Calculated properties

Q: What does DD-PBE0 on HSE06 geometries give for Ca on Zr's site next to Ta on Zr's site in monoclinic ZrO2 (P21/c) (charge 0, spin 1/2, about C1 symmetry, nucleus: Ta with 7 O at 1.85 to 2.27 Å, part of the defect, 4.4 Å from the atom with the most spin) (remark: transition-metal guests' couplings missed their lab check; this charge is never the stable one; the isotropic part lacks core polarization)?
A: The anisotropic hf constant b(¹⁸¹Ta) (defined by A∥ = a + 2b) is -0.09 MHz.

Task: estimate the r2SCAN on HSE06 geometries result for the Al-Ta pair (AlSn–TaSn) in tetragonal rutile tin dioxide (charge +1, spin 1/2, about Cs symmetry, nucleus: Ta with 6 O at 1.92 to 2.06 Å, part of the defect, 4.7 Å from the atom with the most spin) (remark: transition-metal guests' couplings missed their lab check; the isotropic part lacks core polarization; in a test radical the isotropic part was over 25% off the all-electron value).
Answer: anisotropic hf constant b(¹⁸¹Ta) (defined by A∥ = a + 2b) 0.08 MHz